DFT results

| Crystal | Space group | System | Method | Result |
|---|---|---|---|---|
| Zn₂GeSiAs₄ | #121 | - | PET-OMat-S (machine-learned potential) | lowest optical phonon at the zone centre (negative if imaginary) 80.30 cm⁻¹; mean lattice thermal conductivity at 300 K 16.14 W/(m K); lattice thermal conductivity across the c axis at 300 K 17.13 W/(m K); lattice thermal conductivity along the c axis at 300 K 14.14 W/(m K); mean lattice thermal conductivity at 300 K with a single isotope of each element 16.71 W/(m K) |
| ScBaGeF | #129 | in the unit cell of BaAlGeF | GGA-PBEsol | lowest optical phonon at the zone centre (negative if imaginary) 82.89 cm⁻¹ |
| InNb₆Mo | #200 | - | SOGGA11 | lowest optical phonon at the zone centre (negative if imaginary) 94.90 cm⁻¹ |
| Nb₃TaSe₂ | #99 | - | HSE06+D3(BJ) | lowest optical phonon at the zone centre (negative if imaginary) 53.39 cm⁻¹ |
| B19 AuTi | #51 | +1.5% biaxial strain parallel to (001), zero out-of-plane strain | EAM (force field) | lowest optical phonon at the zone centre (negative if imaginary) 47.04 cm⁻¹ |
| Al₂Zn₂Ca | #123 | - | GGA-PBEsol | lowest optical phonon at the zone centre (negative if imaginary) 131.4 cm⁻¹; resistivity from phonons at 300 K (in the basal plane) 7.756 μΩ cm; resistivity from phonons at 300 K (along c) 11.66 μΩ cm; electron-phonon coupling constant λ 0.298; electrons' mean free path at 300 K 15.70 nm |
| ScAgGeS₄ | #82 | - | PET-OMAD-S (machine-learned potential) | lowest optical phonon at the zone centre (negative if imaginary) 52.18 cm⁻¹ |
| Ni₂CoFe | #123 | biaxially strained by -1% in the (001) plane | r²SCAN | lowest optical phonon at the zone centre (negative if imaginary) 197.7 cm⁻¹ |
| AgNCO | #63 | +2% biaxial strain parallel to (100), zero out-of-plane strain | rVV10 | lowest optical phonon at the zone centre (negative if imaginary) 30.91 cm⁻¹ |
| pyrite-type magnesium dioxide | - | -1.5% biaxial strain parallel to (001), zero out-of-plane strain | PBEsol+D3(BJ) | lowest optical phonon at the zone centre (negative if imaginary) 214.1 cm⁻¹; mean electronic relative permittivity 3.057; long-wavelength refractive index (mean over directions) 1.748 |
| indium monobismuthide (InBi) | #129 | under +1.5% shear between [100] and [001] | HSE | lowest optical phonon at the zone centre (negative if imaginary) 41.49 cm⁻¹ |
| germanium(II) telluride (GeTe) | #63 | - | rVV10 | lowest optical phonon at the zone centre (negative if imaginary) 27.67 cm⁻¹ |